DFT results

MS1 run on tetragonal Ru2Y3Zn in P4/mmm (remark: doubtful: the average over energy may be far from the value at the Fermi level itself, and can even change the other way) finished: density of states N(E) averaged over approximately E_F ± 0.4 eV = 0.603 states/eV per atom
LDA run on rhombohedral NbSSe in R3m, superlattice, 1/1 stacking finished: density of states N(E) averaged over approximately E_F ± 0.4 eV = 0.710 states/eV per atom